Simulation summary

| Formula | Method | Remark | Result |
|---|---|---|---|
| glassy Si-Al-B-Sr-O-N (cation ratio Si:Al:B:Sr = 58:15:14:13, N/(N+O) = 0.36) | r2SCAN with HSE06's shift | a learned potential made the glass | calculated E_Tauc 5.35 eV; index of refraction at 633 nm 1.713 |
| glassy Sn0.57Zn0.24Al0.11Ga0.08Ox | r2SCAN with HSE06's shift | a learned potential made the glass | calculated E_Tauc 2.36 eV; index of refraction at 633 nm 2.024 |
| glassy Ge–As–Se (40 at.% Ge, 17 at.% As and 43 at.% Se) | r2SCAN with HSE06's shift | a learned potential made the glass; this method failed a lab check: Tauc gap, between like materials | calculated E_Tauc 0.977 eV |
| glassy Hf-Al-O-N (cation ratio Hf:Al = 80:20, N/(N+O) = 0.48) | r2SCAN with HSE06's shift | a learned potential made the glass | calculated E_Tauc 3.31 eV; index of refraction at 633 nm 2.387 |
| amorphous As22Sb21Te34Se23 | r2SCAN with HSE06's shift | a learned potential made the glass; this method failed a lab check: Tauc gap, between like materials | calculated E_Tauc 0.826 eV |
| glassy Al-Sr-Si-O-N (cation ratio Al:Sr:Si = 72:17:11, N/(N+O) = 0.05) | r2SCAN with HSE06's shift | a learned potential made the glass | calculated E_Tauc 5.27 eV; index of refraction at 633 nm 1.671 |
| glassy Al0.38Hf0.3La0.19Mg0.13Ox | r2SCAN with HSE06's shift | a learned potential made the glass | calculated E_Tauc 5.77 eV; index of refraction at 633 nm 1.895 |
| glassy Si-Y-O-N (cation ratio Si:Y = 63:37, N/(N+O) = 0.45) | r2SCAN with HSE06's shift | a learned potential made the glass | calculated E_Tauc 4.55 eV; index of refraction at 633 nm 1.954 |
| glassy Si0.47B0.35Ge0.18Ox | r2SCAN with HSE06's shift | a learned potential made the glass | calculated E_Tauc 6.50 eV; index of refraction at 633 nm 1.481 |
| glassy SiPOx (Si:P = 85:15) | r2SCAN with HSE06's shift | a learned potential made the glass | calculated E_Tauc 7.95 eV; index of refraction at 633 nm 1.483 |
| glassy germanium hafnium oxide (Hf/(Ge+Hf) = 0.18) | r2SCAN with HSE06's shift | a learned potential made the glass | calculated E_Tauc 4.76 eV; index of refraction at 633 nm 1.745 |
| glassy Hf0.32Si0.3Nb0.2Zr0.18Ox | r2SCAN with HSE06's shift | a learned potential made the glass | calculated E_Tauc 4.56 eV; index of refraction at 633 nm 1.951 |
| glassy Ge–As–Se (14 at.% Ge, 22 at.% As and 64 at.% Se) | r2SCAN with HSE06's shift | a learned potential made the glass; this method failed a lab check: Tauc gap, between like materials | calculated E_Tauc 1.66 eV |
| amorphous As37Se34Te29 | r2SCAN with HSE06's shift | a learned potential made the glass; this method failed a lab check: Tauc gap, between like materials | calculated E_Tauc 1.05 eV |
| glassy Si0.57Ca0.17Al0.14B0.12Ox | r2SCAN with HSE06's shift | a learned potential made the glass | calculated E_Tauc 6.89 eV; index of refraction at 633 nm 1.551 |
| glassy Hf0.75Ti0.16Sr0.09Ox | r2SCAN with HSE06's shift | a learned potential made the glass | calculated E_Tauc 4.44 eV; index of refraction at 633 nm 2.096 |